First-principles data

r2SCAN ΔSCF on r2SCAN+rVV10 geometries gives a surface Zn atom (bonded to 2 F and O, and to O of the adsorbate; 0.2 Å below the adsorbate-free surface's top heavy atom) beside intact adsorbed iPrOH on fluorinated wurtzite ZnO(10-10), with 11.9 F per nm² (coverage 0.75 per nm²) (remark: its lab check passed, but had no case like this; the surface is metastable, as it has a lower form; a bond of the surface opens) a zinc 2p3/2 core-electron binding energy shift (ΔCEBE) from the same level in the substrate of 0.82 eV, a Zn 2p3/2 initial-state shift vs. the substrate line of -0.09 eV and a screening component of the substrate-referenced zinc 2p3/2 binding-energy shift of 0.91 eV.